Calculated properties

## Ir$_{2}$Co$_{21}$B$_{6}$ (Fm$\bar{3}$m, no. 225)
r2SCAN results
crystallographic density D$_{x}$: 9.87 g/cm³
decomposition energy (negative if stable): 32 meV/atom
cohesive energy: 5.28 eV per atom
DOS at the Fermi level: 0.82 per eV per atom

## AcIr2 (Fd-3m)
r2SCAN results
crystallographic density D$_{x}$: 16.87 g/cm³
decomposition energy (negative if stable): -90 meV/atom
cohesive energy: 6.54 eV per atom
DOS at the Fermi level: 0.32 per eV per atom

## Ag$_{2}$BaC$_{4}$ (P6/mmm, no. 191)
HSE06 results
theoretical smallest valence-to-conduction band separation at the same k-point: 1.74 eV

## HfK$_{2}$Se$_{3}$ (Cmc2$_{1}$, no. 36)
PBE results
crystallographic density D$_{x}$: 4.09 g/cm³
decomposition energy (negative if stable): -125 meV/atom
cohesive energy: 4.02 eV per atom

## PtAlSn (F-43m)
the learned potential PET-MAD, at its own relaxed structure and not DFT's results
V$_{0}$ (MLIP-relaxed structure): 19.50 Å3/atom
formation energy from a machine learning potential at its own optimized geometries: -0.706 eV per atom
machine-learned force field energy above the hull of competing phases at MLFF-optimised geometries: 37 meV/atom

## Fe$_{2}$FrF$_{7}$ (P4/mmm, no. 123)
r2SCAN+U results
largest atom-resolved magnetic moment: 4.03 Bohr magnetons
volume magnetization μ$_{0M}$: 0.00 T
min(E$_{non}$-FM) − E$_{FM}$: -132 meV per magnetic atom

## Rh$_{6}$MgSi$_{4}$ (P$\bar{6}$m2, no. 187)
r2SCAN results
enthalpy of formation: -0.85 eV per atom

## RbBr$_{5}$ (P4bm, no. 100)
r2SCAN+rVV10 results
decomposition energy (negative if stable): 15 meV/atom

## PtYb$_{2}$ (Pa$\bar{3}$, no. 205)
PBE results
crystallographic density D$_{x}$: 10.55 g/cm³
decomposition energy (negative if stable): 103 meV/atom
cohesive energy: 3.76 eV per atom
DOS at the Fermi level: 1.80 per eV per atom

## Zr$_{3}$CaBa$_{4}$O$_{11}$ (Amm2, no. 38)
HSE06 results
theoretical VBM–CBM gap: 4.49 eV

## Be$_{2}$BPN$_{4}$ (Pmn2$_{1}$, no. 31)
HSE06 results
theoretical smallest valence-to-conduction band separation at the same k-point: 6.65 eV

## ReAgCs$_{2}$Cl$_{6}$ (Fm$\bar{3}$m, no. 225)
r2SCAN results
largest atom-resolved magnetic moment: 1.28 Bohr magnetons
volume magnetization μ$_{0M}$: 0.00 T
min(E$_{non}$-FM) − E$_{FM}$: -2 meV per magnetic atom

## SrIBr (P21/c)
r2SCAN+rVV10 results
enthalpy of formation: -2.19 eV per atom

## Li$_{5}$KO$_{3}$ (Pmma, no. 51)
PBE results
theoretical VBM–CBM gap: 2.32 eV

## LuW2B6 (P6/mmm)
r2SCAN results
magnetic moment: 0.00 μ_B/atom

## NiLaSrO$_{4}$ (Cmmm, no. 65)
r2SCAN results
crystallographic density D$_{x}$: 6.40 g/cm³
cohesive energy: 5.77 eV per atom

## LaI$_{2}$ (F$\bar{4}$3m, no. 216)
r2SCAN+rVV10 results
crystallographic density D$_{x}$: 5.29 g/cm³
decomposition energy (negative if stable): 52 meV/atom
cohesive energy: 3.98 eV per atom
DOS at the Fermi level: 0.37 per eV per atom

## Ag$_{3}$RbSe$_{2}$ (P$\bar{3}$m1, no. 164)
r2SCAN results
magnetic moment: 0.00 μ_B/atom

## HfCs$_{2}$F$_{6}$ (Fm$\bar{3}$m, no. 225)
HSE06 results
magnetic moment: 0.00 μ_B/atom

## RhCuK$_{2}$Cl$_{6}$ (P4/mnc, no. 128)
HSEsol results
theoretical VBM–CBM gap: 1.72 eV

## NiMn(CO3)2 (R-3), start: HSE06
spin-polarised G0W0 from HSE06 results
energy of the lowest unoccupied d state relative to the CBM (G0W0 on HSE06): 0.00 eV

## Co$_{2}$Fe$_{6}$C (I4/mmm, no. 139)
r2SCAN results
largest atom-resolved magnetic moment: 2.70 Bohr magnetons
volume magnetization μ$_{0M}$: 2.26 T
absolute DOS spin polarization at E$_{F}$: 13 %
min(E$_{non}$-FM) − E$_{FM}$: 158 meV per magnetic atom

## Ru$_{2}$BaO$_{4}$ (P2$_{1}$/m, no. 11), spin-paired calculation
r2SCAN results
enthalpy of formation: -1.52 eV per atom

## Ir$_{2}$Ta$_{3}$YB$_{4}$ (Pmmm, no. 47)
PBE results
crystallographic density D$_{x}$: 13.62 g/cm³
decomposition energy (negative if stable): 84 meV/atom
cohesive energy: 7.54 eV per atom
DOS at the Fermi level: 0.35 per eV per atom

## ThBiTe (I4/mmm, no. 139)
PBE results
crystallographic density D$_{x}$: 10.01 g/cm³
decomposition energy (negative if stable): 27 meV/atom
cohesive energy: 4.62 eV per atom
DOS at the Fermi level: 0.57 per eV per atom

## Be$_{4}$MoTiC$_{4}$ (P6$_{3}$/mmc, no. 194)
r2SCAN results
shear modulus of elasticity: 241 GPa
E-modulus: 550 GPa

## GaAuHf (F$\bar{4}$3m, no. 216)
HSE06 results
theoretical smallest valence-to-conduction band separation at the same k-point: 1.31 eV

## InBaSiF (P4/nmm, no. 129)
HSE06 results
crystallographic density D$_{x}$: 5.19 g/cm³
decomposition energy (negative if stable): 114 meV/atom

## Bi$_{2}$Cd$_{2}$Mg (C2/c, no. 15)
PBEsol results
magnetic moment: 0.00 μ_B/atom

## SnCo (P6/mmm, no. 191)
PBE results
cell volume per atom: 17.1 Å3/atom

## Tl2SnTe2 (R-3m)
r2SCAN+rVV10 results
crystallographic density D$_{x}$: 7.79 g/cm³
decomposition energy (negative if stable): 20 meV/atom
cohesive energy: 2.94 eV per atom

## NaLaPb (Pnma)
r2SCAN results
cell volume per atom: 31.9 Å3/atom